{"compound": "Zr3Te4", "space_group": "C2/m", "system": "(40-1) surface, ending in Te over Zr", "method": "r2SCAN+rVV10", "E_vac − EF [eV]": 4.38}
{"compound": "stannite CdCu2Se4Sn(110)", "system": "Cu2Se2 termination above CdSnSe2", "method": "DFT-r2SCAN", "E_vac − EF [eV]": 5.52}
{"compound": "Ga2NiZr6(0001)", "space_group": "P-62m", "system": "Zr3Ga2 termination above Zr3Ni", "method": "DFT-r2SCAN", "E_vac − EF [eV]": 3.27}
{"compound": "AuCa(010)", "space_group": "Cmcm", "system": "Ca termination above Au", "method": "DFT-r2SCAN", "E_vac − EF [eV]": 2.62}
{"compound": "Ba2In4PdPt(100)", "space_group": "Amm2", "system": "a half layer of BaPd termination above In", "method": "DFT-r2SCAN", "E_vac − EF [eV]": 2.58}
{"compound": "AlB2Ir5Mg2(100)", "space_group": "P4/mbm", "system": "B termination above Ir", "method": "DFT-r2SCAN", "E_vac − EF [eV]": 5.13}
{"compound": "AlFe4Si2V(10-11)", "space_group": "R-3m", "system": "a half layer of Al termination above Fe", "method": "DFT-r2SCAN", "E_vac − EF [eV]": 4.27}
{"compound": "AsLa2Ni2Sb(10-11)", "space_group": "P-6m2", "system": "Ni termination above Sb", "method": "DFT-r2SCAN", "E_vac − EF [eV]": 3.94}
{"compound": "CaPt2Si2", "space_group": "P4/nmm", "system": "(001) surface, ending in half a plane of Ca over Si", "method": "DFT-r2SCAN", "E_vac − EF [eV]": 2.08}
{"compound": "HfPt2Si(112)", "space_group": "Cmcm", "system": "PtSi termination above PtHf", "method": "DFT-r2SCAN", "E_vac − EF [eV]": 4.68}
{"compound": "Ca5Si4", "space_group": "C2/m", "system": "(001) surface, ending in Ca over CaSi", "method": "DFT-r2SCAN", "E_vac − EF [eV]": 2.93}
{"compound": "TaW3(101)", "space_group": "Immm", "system": "a half layer of W termination above W and Ta", "method": "DFT-r2SCAN", "E_vac − EF [eV]": 4.00}
{"compound": "Ni4FeS4", "space_group": "I-42m", "system": "(112) surface, ending in Fe over 4 S", "method": "DFT-r2SCAN", "E_vac − EF [eV]": 4.38}
{"compound": "Al2NNb3(111)", "space_group": "P4132", "system": "3 Al termination above 3 Nb", "method": "DFT-r2SCAN", "E_vac − EF [eV]": 4.32}
{"compound": "AgCaPd4(111)", "space_group": "F-43m", "system": "Ag termination above Pd", "method": "DFT-r2SCAN", "E_vac − EF [eV]": 4.21}
{"compound": "CaAl4", "space_group": "I4/mmm", "system": "(101) surface, ending in Al over Al and Al", "method": "DFT-r2SCAN", "E_vac − EF [eV]": 4.45}